DFT results

When ordered Mg<sub>0.5</sub>Zn<sub>0.5</sub>O (space group Cm, no. 8) (-3% strain applied along the [100] axis) is calculated with PBEsol, the longest O bond length in the first coordination shell is 1.995 Å and the avg. transverse strain ε<sub>T</sub> is 0.974 %.
We ran PBE on Pb<sub>2</sub>HfTiO<sub>6</sub> (space group Pmm2, no. 25) (biaxially strained by +1.2% in the (100) plane) and found that its longest O bond length in the first coordination shell is 2.133 Å.